Simulation summary

| Formula | System | Theory | Result |
|---|---|---|---|
| gaseous Sc(hmds)3 | hmds: bis(trimethylsilyl)amido | PBE0-D3(BJ) | distance from the central Sc to the ligand N atom 2.034 Å; q(Sc) of the central atom, IAO 1.35 e; Q_Bader of the central Sc 2.02 e |
| gaseous Sc(NH2)2⁺ | singlet, cation of: diamidoscandium | ωB97X-D3(BJ) | center-to-ligand Sc-N separation 1.905 Å; ∠N–Sc–N 112 deg |
| the third transition state in the aqueous cleavage of the Sc-N bond of Sc(OH)2(H2O)-NHSc(OH)2(H2O) (a cluster model of ScN) by HF2⁻ | 3 further explicit waters, etchant at 1 mol/L, a path on which the metal first binds the new group; at this point: Sc-N breaks and H transfer | B3LYP-D4/C-PCM | Sc(central)–N(leaving) bond length 2.940 Å; abs(ν_imag) 146 cm-1 |
| first intermediate in the aqueous cleavage of the Sc-N bond of Sc(OH)2(H2O)-NHSc(OH)2(H2O) (a cluster model of ScN) by H2O2 (keeping its O-O bond) | 3 further explicit waters, etchant at 1 mol/L, a path on which the metal first binds the new group; at this point: with the bond whole and a new group other than water on the metal | B3LYP-D4/C-PCM | Sc(central)–N(leaving) bond length 2.193 Å |
| gaseous Sc(NMe2)3 | - | PBE0-D3(BJ) | distance from the central Sc to the ligand N atom 2.002 Å; q(Sc) of the central atom, IAO 1.33 e; Q_Bader of the central Sc 1.96 e |
| gaseous Sc(Me-amd)Cp2 | Me-amd: N,N'-dimethylacetamidinate | PBE0-D3(BJ) | central Sc to ligand N bond distance 2.175 Å; shortest bond length from the central Sc to a ligand C atom 2.480 Å; longest center-to-ligand Sc-C distance 2.501 Å; partial charge on the central Sc from intrinsic atomic orbitals 1.29 e; Bader partial charge on the central scandium atom 1.90 e |